Calculated properties

Crystal	Space group	Case	Method	Result
HfMoN2(010)	#62	4.5-Å-thick slab	rev-vdW-DF2	calculated electronic band gap 0.00 eV
Pb3CdSeTe3(010)	#8	8.8-Å-thick slab	HSE06	γ_surf 0.24 J/m^2